Formula  Space group  System  Functional  Remark  Total magnetic moment per cell [Bohr magnetons]  Highest spin magnetic moment among all atomic sites [Bohr magnetons]
GeSi$_2$N$_4$  P2$_1$/m  Ga$_{Si}$ center (site 2 of 2), with 25% gallium  LAK  -  1  0.269
C6NH6Br3  P21/m  S substituting for Br (site 1 of 3), 1 in 6  DFT-LDA  -  1  0.582
Al7P2As3Sb2  R3m  neutral Al interstitial, 56-atom cell  DFT-LDA  doubtful  0.000  0.000
AgCNS  Pnnm  Se substituting for N, 12.5% Se  DFT-LDA  -  1.001  0.299
beta-OsP$_4$  -  S$_{P}$ center (site 4 of 6), site fraction 1/36  r²SCAN  -  1  0.281
HgMnO3  R-3  neutral Mn interstitial, 30-atom cell  GGA-PBEsol  doubtful: the moment doesn't fit the electron count, so bands are partly filled on this k-mesh  4.681  3.962
tetragonal zircon BiVO4  I41/amd  Co substituting for Bi, 12.5% Co  GGA-PBEsol  -  4  2.821
Al3P2As  P-4m2  neutral Al vacancy (site 4 of 4), 48-atom cell  DD-r²SCANH  doubtful  0.500  0.054
ScBi$_3$O$_6$  P2$_1$/c  Hf$_{Bi}$ center (6-fold site), site fraction 1/12  r²SCAN  -  1  0.225
UO2F2  -  S substituting for F in a sheet, 1 in 14  r²SCAN  -  1  0.674
Ba2LaRuO6 (barium lanthanum ruthenium oxide)  P-1  zirconium dopant on a lanthanum site, 1 in 4  r²SCAN  not the ground state  11  1.723
wolframite-type ScTaO$_4$  -  Hf$_{Sc}$ center, site fraction 1/4  GGA-PBEsol  doubtful: the moment doesn't fit the electron count, so bands are partly filled on this k-mesh  0.608  0.062
Ag$_3$MnP$_2$O$_8$  P$\bar{1}$  neutral Vac$_{Ag}$ center (5-fold site), 42-atom supercell  GGA-PBEsol  -  11  3.313
Sr$_2$AgO$_2$Br  R$\bar{3}$m  Pb$_{Ag}$ center, site fraction 1/4  LAK  -  1  0.372
monoclinic Ga$_2$S$_3$  Cc  Ta$_{Ga}$ center (site 2 of 2), site fraction 1/12  r²SCAN+D3(BJ)-ATM  -  2  0.908
double perovskite Ca$_2$NiWO$_6$  -  S$_{O}$ center (site 3 of 3), site fraction 1/24  r²SCAN  -  8  1.693